DFT results

Q: What does LAK ΔSCF on r2SCAN geometries give for an In atom (with a share of the trapped electrons; neighbours O at 2.15, 2.23 and 2.40 Å; nearest metal Zn at 2.63 Å; 3.1 Å from the defect) at interstitial H (charge -1; as a hydroxyl; nearest metals Zn at 2.4 Å, Zn at 2.5 Å, Zn at 2.6 Å, In at 3.1 Å and Ga at 3.3 Å) in amorphous InGaZnO4 with a low mass density of 5.24 g cm⁻³ (remark: not checked against measurements; a learned potential made the glass; metals trap two of the electrons, and in HSE06 such forms are almost never as stable as charge +1; includes a lasting rearrangement of the glass; without the cell's charged background, about 0.2 eV higher per unit of positive charge)?
A: The EB(In 3d) − ⟨EB(In 3d, defect-free film)⟩ is -0.04 eV.